We ran PBEsol+D3(BJ) on a neutral Te vacancy in CsLaTe2 [P63/mmc] (32-atom cell, from the pure elements) (remark: doubtful: it includes the strain energy of another functional's geometry) and found that its formation energy is 4.53 eV.

We ran DFT (r2SCAN) on a neutral He interstitial in Ca2AuGa [Fm-3m] (32-atom cell) and found that its density of states within about 0.4 eV of the Fermi level is 0.533 states/eV per atom.

When Si substituting for Al (site 2 of 3) in MnAl6 [Cmcm] (8.33% Si) is calculated with DFT (r2SCAN), the lattice constant a is 7.433 Å, the lattice constant b is 6.340 Å, the lattice constant c is 8.752 Å, the mean distance from the doped site to its 11 nearest neighbours is 2.722 Å and the change in volume per atom is -1.485 %.

We ran HISS on an indium substitutional on iron (InFe) in edgarite (Nb3FeS6) [P6322] (1 out of 4) and found that its net spin moment of the cell is 2.678 μB and its largest spin moment on one atom is 1.820 μB.